WC run on AgAlTe2 (R-3m) finished: calculated band gap E_g = 0.3 eV; vs measured: AgAlTe2 (chalcopyrite, I-42d): band gap = 2.27 eV (300 K)
r2SCAN run on θ-Al2O3 (C2/m), -1% uniaxial strain along [010] finished: calculated minimum vertical band gap = 5.925 eV; vs measured: unstrained Al2O3 (hR10, R-3c): band gap = 8.7 eV (ceramic, >99% purity)
optB88-vdW run on Hf2SnS2Se4 (P3m1), -1.5% biaxial strain in the (0001) plane finished: strain energy E_s = 5.261 meV per atom, average in-plane stress (σ_xx + σ_yy)/2 (tensile > 0) = -2.300 GPa
MACE-MPA-0 (machine-learned potential) run on ordered IrGa0.5Al0.5 (P4/mmm) finished: compression modulus = 255 GPa
PBEsol run on Ti2ZnGa3 (R-3m), on the lattice of Zr2ZnGa3 finished: density of states N(E) averaged over approximately E_F ± 0.2 eV = 0.666 states/eV per atom, isotropically averaged Drude plasma energy = 2.281 eV, in-plane Drude plasma frequency = 2.330 eV, c-axis unscreened plasma energy = 2.178 eV, bulk resistivity × MFP, directional mean = 22.39 10⁻¹⁶ Ω m², ρλ perpendicular to the c-axis = 21.64 10⁻¹⁶ Ω m²
PET-OMAD-S (machine-learned potential) run on Mg6GeO8 (Fm-3m), (001) plane strained biaxially by -4.5%, remaining dimensions unchanged finished: strain energy E_s = 50.14 meV per atom, average in-plane stress (σ_xx + σ_yy)/2 (tensile > 0) = -20.39 GPa
r2SCAN+rVV10 run on Hf2MnIr (Fm-3m) (remark: doubtful) finished: average electron speed at the Fermi level = 4.149 10⁵ m/s
PET-OMAD-S (machine-learned potential) run on Nb6Pt3CuNi2 (C2/m), 5 GPa finished: V/N = 15 Å^3/atom
PBEsol run on ordered Cd0.5Zn0.5Au (P4/mmm) finished: ΔH_f = -0.2 eV atom⁻¹
HSE06 run on Pb3CdS2Se2 (R3m), under uniaxial strain of -4.5% in the [11-20] direction finished: lattice parameter a = 4.273 Å, cell length c = 41.98 Å, D_calc = 7.496 g/cm3, average nearest-neighbor distance = 2.832 Å, minimum distance from Pb to its nearest neighbors = 2.787 Å, maximum first-shell bond length around lead = 3.300 Å
r2SCAN+D3(BJ) run on SbGaTe3 (P2_1/m) finished: ΔH_f = -0.2 eV atom⁻¹
HSE06+D3(BJ) run on 1T-NbSe2 finished: lowest Γ-point phonon frequency excluding acoustic modes (imaginary reported as negative) = 160.4 cm^-1